Simulation summary

With r2SCAN+U, we obtain for trigonal RbFe(SeO4)2 (P321, trigonal) (remark: the magnetic order is undecided) a largest atomic moment of 4.06 μB, a magnetisation of 0.30 T and a lead of parallel spins over the best other order of 0.0 meV per magnetic atom. Calculations on MnGa3O6 (C2/m) with DFT (r2SCAN) yield a largest atomic moment of 3.19 μB, a magnetisation of 0.00 T and a lead of parallel spins over the best other order of -49 meV per magnetic atom.